r²SCAN+rVV10 run on C17H16Cl2N2 (P-1) finished: density-of-states mass of conduction electrons = 7.9 m_e, effective density of states in the conduction band at 300 K = 5.6e+20 cm^-3, E_CB2 − E_CB1 = 0.00 eV, valence-band hole effective mass = 2.4 m_e, hole density-of-states effective mass = 3.9 m_e, valence-band effective DOS at 300 K = 2e+20 cm^-3